{"compound": "PtPdZn₂(110) surface", "space_group": "Pmmm", "system": "4.4 Å thick film", "method": "GGA-PBE", "remark": "doubtful: it includes the strain energy of another functional's geometry", "surface energy per unit area [J m-2]": 1.1}
{"compound": "WTiTe₂Se₂", "system": "ultrathin sheet", "method": "r²SCAN", "remark": "doubtful: it includes the strain energy of another functional's geometry", "alloy formation energy referenced to the corresponding WTiTe₄ and WTiSe₄ sheets [meV per atom]": -4.262}
{"compound": "YSb", "system": "(001) film, about 12 Å thick, with Sc for the outermost Y", "method": "GGA-PBE", "E_vac − EF [eV]": 4.2}
{"compound": "MnFeGe₄(100) surface", "space_group": "I422", "system": "11.7 Å thick film", "method": "GGA-PBEsol", "surface energy per unit area [J m-2]": 1.7}
{"compound": "ZrTi₄N₅", "space_group": "C2/m", "system": "substitutional tin on the titanium site (site 2 of 2), 1-in-12 replacement", "method": "r²SCAN", "lattice parameter along the a axis [Å]": 10.19, "b-axis lattice constant [Å]": 3.069, "lattice parameter c [Å]": 7.538, "average distance from the dopant site to its 6 nearest neighbors [Å]": 2.170, "per-atom volume change ΔV/V0 [%]": 2.211}
{"compound": "TaNbCr₄", "space_group": "F4̄3m", "system": "substitutional titanium on the tantalum site, 1-in-4 replacement", "method": "GGA-PBEsol", "lattice parameter along the a axis [Å]": 6.851, "average distance from the dopant site to its 16 nearest neighbors [Å]": 2.861, "per-atom volume change ΔV/V0 [%]": -0.443}
{"compound": "WMo₃SSe₇", "space_group": "Cm", "system": "ultrathin sheet, 1L", "method": "r2SCAN+D3(BJ)", "mean nearest-neighbour distance [Å]": 2.495, "vertical distance between the top and bottom atoms [Å]": 3.408, "lattice parameter along the a axis [Å]": 3.288, "b-axis lattice constant [Å]": 11.38}
{"compound": "In₄AlP₃Sb₂(112̄0) surface", "space_group": "R3m", "system": "4.3 Å thick film", "method": "r²SCAN", "E_vac − E_CBM [eV]": 3.6}
{"compound": "InGaSeTe", "space_group": "Cm", "method": "PET-MAD-S 1.6+D3(BJ) (machine-learned potential)", "formation enthalpy [eV/atom]": -0.5}
{"compound": "Hg₅Se₂Te₃", "space_group": "C2", "method": "Stillinger-Weber (force field)", "remark": "without LO-TO splitting", "maximum zone-center phonon frequency (no LO-TO splitting) [cm^-1]": 206}
{"compound": "Ga2Al3P3As2", "space_group": "Imm2", "method": "GGA-PBE", "mh* (harmonic average over directions) [mₑ]": 0.241, "G_Hill [GPa]": 45.17, "modulus of elasticity (Hill average) [GPa]": 112.5}
{"compound": "CdBiS₂Br", "space_group": "C2/m", "method": "HSE06@PBE", "computed energy band gap [eV]": 2.6}
{"compound": "rock salt PbSe(110) surface", "space_group": "Fm3̄m", "system": "10.7 Å thick film", "method": "DFT-LDA", "E_vac − EF [eV]": 4.6}
{"compound": "TaMoS₃Se", "space_group": "P3m1", "system": "neutral antisite sulfur on the tantalum sublattice, 24 atoms per supercell, pure elements as reference", "method": "rev-vdW-DF2", "defect formation enthalpy ΔHf [eV]": 4.2}
{"compound": "InSbSeTe₂", "space_group": "R3m", "system": "ultrathin sheet, 3-layer", "method": "PBE+D3(BJ)", "energy of cleavage [J m-2]": 0.4}
{"compound": "NaAlO₂(010) surface", "space_group": "Pna2₁", "system": "10.6 Å thick film", "method": "SCAN", "valence band maximum below the vacuum level [eV]": 5.9}
{"compound": "PtS₂", "space_group": "P3̄m1", "system": "ultrathin sheet, 2-layer", "method": "PBE+D3(BJ)", "mean nearest-neighbour distance [Å]": 2.391, "vertical distance between the top and bottom atoms [Å]": 7.242, "average layer-to-layer distance [Å]": 4.780}
{"compound": "beta-Ge₃N₄(0001) surface", "system": "6.2 Å thick film", "method": "DFT-LDA", "valence band maximum below the vacuum level [eV]": 6.3}
{"compound": "Be₃Y₂As₄", "space_group": "P6̄m2", "method": "GGA-PBEsol", "formation enthalpy [eV/atom]": -0.5}
{"compound": "ScAlN₂", "space_group": "C2/m", "method": "PET-OMAD-S (machine-learned potential)", "formation enthalpy [eV/atom]": -1.6}
{"compound": "WS₂", "space_group": "P6₃/mmc", "system": "ultrathin sheet, 1L", "method": "rVV10", "energy of cleavage [J m-2]": 0.5}
{"compound": "SnGe₃Hf₂N₈", "space_group": "Pm", "method": "PET-MAD-S 1.6 (machine-learned potential)", "formation enthalpy [eV/atom]": -0.5}
{"compound": "WMoS₄", "space_group": "Cm", "system": "ultrathin sheet, 1L", "method": "PBE+D3(BJ)", "energy of cleavage [J m-2]": 0.5}
{"compound": "MgCdZn2O4", "space_group": "Amm2", "system": "(010) surface, 4.0 Å film", "method": "DFT-LDA", "remark": "doubtful: it includes the strain energy of another functional's geometry", "surface energy per unit area [J m-2]": 2.8}